Computed values

crystal  case  method  remark  result
hydroxylated (101) surface of α-cristobalite SiO₂, 4.9 OH nm⁻², all single silanols  reaction O-Hf(C5H5)(NMe2)2* + NH2 → O-Hf(C5H5)(NMe2)(NMeCH2)* + NH3 (hydrogen abstraction by a radical; following O-H* + HfCp(NMe2)3 → O-Hf(C5H5)(NMe2)2* + HNMe2; the grafted Hf is bonded to one O of the surface), cell cross-section 1.63 nm² parallel to the surface  r²SCAN+rVV10  -  d(N–H) at the TS (bond formed) 1.48 angstrom; d(C–H) at the TS (bond cleaved) 1.21 angstrom; lower bound on ν_imag at the transition state 538 1/cm
bare Cu(111) surface  reaction BuNH2 → C4H10N* + H* (by N-H scission; BuNH2 = butylamine), cell footprint 0.88 nm²  r²SCAN+rVV10  -  dTS(N–H) of the bond cleaved in the reaction 1.61 angstrom; TS imaginary frequency (lower bound) 1243 1/cm
amorphous Si₃N₄ with F and NH surface densities of 4.3 and 4.3 nm⁻², respectively  etch step (*N)SiF3 + H(g) → *NH + SiF3(g) (H• breaking the last Si-N back bond, from the N side; once the site has reacted with 2 HF), at a site with one Si that starts bonded to F at 1.57, F at 1.58, F at 1.58 and N at 1.67 Å, whose 1.67 Å bond breaks, 1.16 nm² cell  r²SCAN+rVV10  one patch of a glass that a learned potential made; one site of one small amorphous model; the surface is metastable, as it has a lower form  N-H distance at the transition state (a bond that the reaction forms) 1.29 Å; scissile Si–N bond length in the transition structure 1.94 angstrom; lower bound on the magnitude of the TS imaginary frequency 1262 1/cm
AlN(10-10), with one NH2 on each top Al and one H on each top N  reaction N-AlMe(OiPr)* + N → N-Al(OiPr)(CH2)* + NH (hydrogen abstraction by a radical; following N-H* + AlMe2(OiPr) → N-AlMe(OiPr)* + CH4; the grafted Al is bonded to one N and one NH2 of the surface), 0.93 nm² cell  r²SCAN+rVV10  -  TS bond length of the new N-H bond 1.19 angstrom; TS bond length of the scissile C-H bond 1.47 angstrom; lower bound on the magnitude of the TS imaginary frequency 1029 1/cm